Simulation summary

* Fe6NiIrAl8 [I4/mmm]: PBEsol (remark: doubtful) net magnetization 0.20 μB per atom
* tetragonal ordered LaNiSn0.5Si0.5P [P4mm]: PET-OMat-S (machine-learned potential) lowest optical phonon frequency at Γ (imaginary shown as negative) 56.58 cm⁻¹